Simulation summary

## TeSO5 in P-1
HSE06 results
calculated E_g (direct): 4.85 eV
D_calc: 4.01 g/cc
energy above the lowest-energy combination of other phases: -13 meV per atom

## AgInSnS4 in Imma, (110) surface plane
r2SCAN results
surface energy σ: 0.42 J/m²

## Sc6SbSe4 in Cmcm
r2SCAN+rVV10 results
G: 39 GPa
modulus of elasticity: 102 GPa

## Hf2(CN2)N2 in P-3m1
a fit to the RPA's screening (on r2SCAN's bands) results
screening parameter: 1.42 Å⁻¹